Simulation summary

formula; symmetry; case; functional; remark; result
Fe13Ge3; Pm-3m, #221; +1.5% [110] uniaxial strain, lateral dimensions fixed; r²SCAN; -; "average DOS within approximately ±0.4 eV of the Fermi level 0.634 states/eV per atom; spin polarization around the Fermi energy -44.65 %; largest local magnetic moment (spin contribution) 2.894 μ_B; strain energy 2.021 meV/atom; uniaxial stress (tension positive) 3.830 GPa"
PtPd2Mg; P4/mmm; -; r²SCAN; -; heat of formation -0.53 eV/atom
Cd5Zn2Se3Te4; R3m, #160; -; HSE; -; calculated direct band gap 1.048 eV
Zn3CdHgSeTe4; Pm; +3% uniaxial strain along [010]; r²SCAN; -; calculated Eg 0.31 eV
BaZnGe2O6; R-3, #148; -; r²SCAN; -; average volume per atom 14.2 Å³ per atom
Sc2PtPdGa2; P-6m2, #187; -; SevenNet-l3i5 (machine-learned potential); -; min. optical phonon freq. at Γ (imag. as negative) -25.52 cm⁻¹
NbFeBC; P4/nmm, #129; -; GAM; doubtful; average volume per atom 9.7 Å³ per atom
RbKNaAs; P63mc; on the lattice of RbKNaSb; HSEsol; -; calculated Eg 0.37 eV
Mo4TiSe8Te2; P3m1, #156; -; v2-sregTM; -; calculated Eg 0.00 eV
Ag2B2S3Se; P1, #1; P1 atomic arrangement with 40% mixed pairs; GGA-PBEsol; doubtful: a label or description may not fit the structure that was computed; E_rel (reference: C2 ordering, 46% unlike pairs) 2.986 meV/atom
Al5Sb3Te3; Pmm2, #25; -; HSE; -; heat of formation -0.41 eV/atom
CdZn4S2Se3; Imm2, #44; under biaxial strain of -1% in the (100) plane; PET-OMat-S (machine-learned potential); -; "strain energy 1.619 meV/atom; mean in-plane stress σ∥ (positive = tensile) -1.111 GPa"